According to PET-MAD-S 1.6+D3(BJ) (machine-learned potential), In$_4$AlGaAs$_6$ (#8) has a bulk modulus B$_0$ of 61 GPa.

At the PBE level, Bi incorporated on the As sublattice in Cu2Sb-type dimanganese arsenide (1 out of 8) shows a ΔE$_{sub}$ of 2.14 eV.

At the PBEsol level, a neutral Se-on-Te antisite in Cd$_4$S$_2$SeTe (#6) (32 atoms per supercell, pure elements as reference) shows a defect formation energy of -0.54 eV.

At the PBEsol level, Ga$_2$AlSb$_3$(11-20) surface (#156) (4.4-Å-thick slab) shows a calculated E$_g$ of 1.18 eV.

According to PBEsol, PtNiGeSi(010) surface (#26) (17.7-Å-thick slab) has a WF of 4.79 eV.

According to MACE-MPA-0 (machine-learned potential), cubic silver(I) oxide(111) surface (5.6-Å-thick slab) has a surface energy γ of 0.50 J m⁻².

At the r2SCAN level, B substituting for N (site 1 of 3) in W4MoN5 (P-6m2) (1 in 20) (remark: doubtful: the cells may differ in a second way, such as a distortion that only some of them made, so their differences needn't come from the stated change) shows a density of states within about 0.4 eV of the Fermi energy of 0.477 states/eV per atom.

According to PBE, a neutral vacant Ga site (site 1 of 2) in ScGa$_2$AlO$_6$ (#146) (40-atom supercell) has a total magnetization of the cell of 3 μ_B and a highest spin moment of any atom of 0.395 μ_B.

At the PBE+D3(BJ) level, Pt$_3$SSe$_5$ (#8) shows a density of states within about 0.2 eV of the Fermi energy of 0.201 states/eV per atom.

At the r2SCAN+D4 level, InGaAsP(11-20) surface (#156) (8.3-Å-thick slab) shows a valence band maximum below the vacuum level of 5.51 eV.

According to PET-OMAD-S (machine-learned potential), Pt2GeSi (P21/c) has an isotropic shear modulus μ (Hill approximation) of 58.41 GPa, an aggregate Young's modulus Y (VRH) of 157.5 GPa, a ν$_{VRH}$ of 0.348, a longitudinal acoustic velocity (polycrystalline average) of 4.367 km s⁻¹, a shear sound speed (polycrystalline) of 2.109 km s⁻¹ and a Θ$_D$ (elastic) of 282.9 K.

At the PET-OMat-S+D3(BJ) (machine-learned potential) level, a neutral vacant Te site (next to 3 Bi and 3 Sb) in BiSbTe$_3$ (#160) (35 atoms per supercell, pure elements as reference) shows a defect formation energy of 1.80 eV.

At the RPBE level, CaMnSi(100) surface (#129) (9.8-Å-thick slab) shows a net magnetization of 0.80 Bohr magnetons per atom.

At the PET-OMAD-S (machine-learned potential) level, ScGaAl6N8 (P1) shows an isotropic shear modulus μ (Hill approximation) of 95.52 GPa, an aggregate Young's modulus Y (VRH) of 244.9 GPa, a highest Gamma-point phonon wavenumber of the calculated cell of 727.6 cm^-1, an E$_{mix}$ (ref. GaAl$_3$N$_4$ and ScAl$_3$N$_4$, both Cm) of 4.917 meV atom⁻¹, a ν$_{VRH}$ of 0.282 and a longitudinal acoustic velocity (polycrystalline average) of 9.273 km s⁻¹.

According to PBE, a neutral native Li interstitial in ilmenite-type lithium tantalate (40-atom supercell) has a displacement d$_{max}$ of the most displaced host atom of 1.977 Å.

According to WC, a (0001)-oriented film of yttria (~10 Å thick) has a valence band maximum below the vacuum level of 3.56 eV.

According to PBEsol, MoSiC$_2$(11-20) surface (#160) (6.2-Å-thick slab) has a calculated E$_g$ of 0.00 eV.

At the PBE+D3(BJ) level, an atomically thin sheet of 3R-molybdenum diselenide (#160) (5 monolayers) shows an energy of cleavage of 0.58 J m⁻².

At the PBE level, a two-dimensional (2D) nanosheet of GeBiSbTe₄ (remark: doubtful) shows a CBM depth below vacuum of 4.87 eV.

At the LAK level, calcium nitride hydride (#164) shows a calculated E$_g$ of 2.02 eV.

At the PET-OMat-S (machine-learned potential) level, dimolybdenum carbide (#60) shows an atomic volume of 12.5 A^3/atom.

At the PBEsol level, a neutral W vacancy (next to 2 Mo and 6 W) in W6Mo (C2/m) (28-atom cell) shows a density of states within about 0.4 eV of the Fermi energy of 0.501 states/eV per atom.

According to MACE-MPA-0 (machine-learned potential), a neutral vacant Ba site (site 3 of 3) in gamma-Ba$_4$Ta$_2$O$_9$ (#176) (30 atoms per supercell, pure elements as reference) has a defect formation energy of 6.43 eV.

At the PBE+D3(BJ) level, SnSSe (#8) shows an orientationally averaged effective hole mass (harmonic average) of 0.595 m0.